First-principles data

Q: What does r2SCAN+rVV10 give for a free-standing (111) film of 5 cation layers cut from polar orthorhombic (Pca21) ZrO2 (polar axis c, at +1.5% biaxial strain, bare) (remark: not checked against measurements)?
A: The CN_eff (cation layer 1 from the polarization's positive face) is 5.5, the CN_eff (cation layer 2 from the polarization's positive face) is 6.5, the CN_eff (cation layer 3 from the polarization's positive face) is 6.4, the CN_eff (cation layer 4 from the polarization's positive face) is 6.5 and the CN_eff (cation layer 5 from the polarization's positive face) is 5.6.